DFT results

With revTPSS, we obtain for SrAlO3 (Pm-3m) a near-Fermi-level density of states (DOS, window half-width ≈ 0.2 eV) of 0.731 states/eV per atom.